First-principles data

crystal	symmetry	case	theory	calculated minimum direct band gap [eV]
ZnMg3Te4	P-43m, no. 215	+4.5% equibiaxial strain in (111)	HISS	2.599